Calculated properties

## CsNa2F3 (Immm), (010) surface, 9.1 Å film
HSE results
average nearest-neighbor distance: 2.357 Å
distance between the top and bottom atomic planes of the slab: 6.907 Å
minimum atomic pair distance r<sub>min</sub>: 2.185 Å

## Pt<sub>4</sub>La<sub>4</sub>Sr, (100)-oriented slab, roughly 10 angstroms thick, using the ordered phase's crystallographic axes, outermost lanthanum atoms replaced by yttrium
GGA-PBEsol results
average nearest-neighbor distance: 2.803 Å
vertical distance between the top and bottom atoms: 8.189 Å
first-neighbor distance from a substitutional site to the film's host atoms: 2.719 Å

## CaYAgS3 (P21/m), (001) surface, 8.8 Å film
HSE results
average nearest-neighbor distance: 2.634 Å
distance between the top and bottom atomic planes of the slab: 6.498 Å
minimum atomic pair distance r<sub>min</sub>: 2.489 Å

## SrNbO3 (I4/mcm), (100) surface, 5.7 Å film
r²SCAN results
average nearest-neighbor distance: 2.038 Å
distance between the top and bottom atomic planes of the slab: 4.880 Å
minimum atomic pair distance r<sub>min</sub>: 1.857 Å